Computed values

tetragonal SrTiO3(001) with a TiO2 top layer, originally bare, after O-to-Br substitution of 5.0 O per nm² at 2 Br per replaced O, 1.21 nm² cell; r2SCAN+rVV10 (remark: a rebuilt layer, which a real surface needn't reach; from a provisional projection); mean ICOHP of the intact back bonds to O before the modification (surface Sr bonded to 1 Br of the added atoms) -0.58 eV; mean ICOHP of the intact back bonds to O after the modification (surface Sr bonded to 1 Br of the added atoms) -0.50 eV
initially bare amorphous Al2O3, after replacing 7.2 O per nm² by S, 1.11 nm² cell; r2SCAN+rVV10 (remark: a rebuilt layer, which a real surface needn't reach; from a provisional projection; one patch of a glass that a learned potential made); mean ICOHP of the intact back bonds to O before the modification (lifted surface Al bonded to 2 S of the added atoms) -5.89 eV; mean ICOHP of the intact back bonds to O after the modification (lifted surface Al bonded to 2 S of the added atoms) -5.05 eV
a rearranged form of amorphous InGaZnO4 with OH, after adsorbing 5.2 HCl per nm², 1.16 nm² cell; r2SCAN+rVV10 (remark: a rebuilt layer, which a real surface needn't reach; from a provisional projection; one patch of a glass that a learned potential made); mean ICOHP of the intact back bonds to O before the modification (surface Zn bonded to 1 Cl of the added atoms) -1.66 eV; mean ICOHP of the intact back bonds to O after the modification (surface Zn bonded to 1 Cl of the added atoms) -1.63 eV